DFT results

| Crystal | Case | Method | Remark | Energy of reactive adsorption from the gas phase, negative for exothermic adsorption [eV] |
|---|---|---|---|---|
| ZnEt2 adsorbed on Ge(100)-(2×1), with one H on each dimer atom | coverage 0.78 per nm², reacted: split into ZnC2H5 (on Ge) and C2H5 (on Ge), 1 Zn-C bond opened | ωB97M-V//r2SCAN+rVV10 | not checked against measurements; other products may be lower | -0.88 |
| HI adsorption complex on clean Rh(111) | coverage 1.01 per nm², reacted: split into I (on Rh) and H (on Rh), 1 I-H bond opened | RPBE | the same calculation in r2SCAN+rVV10 missed its lab check; other products may be lower | -2.06 |
| H2O2 adsorbed on bare InP(110) | coverage 0.68 per nm², reacted: split into O (on P) and OH2 (on In), 1 O-O and 1 O-H bonds opened and 1 O-H bond formed | ωB97M-V//r2SCAN+rVV10 | the same calculation in r2SCAN+rVV10 missed its lab check; other products may be lower | -4.01 |
| GaMe3 adsorbed on amorphous SiO2 with 4.1 Si-CH3 per nm² | coverage 0.69 per nm², reacted: split into GaC2H6 (on O) and CH3 (on Si), 1 Ga-C bond opened | ωB97M-V//r2SCAN+rVV10 | not checked against measurements; one small patch, and a learned potential made the glass; other products may be lower | -1.38 |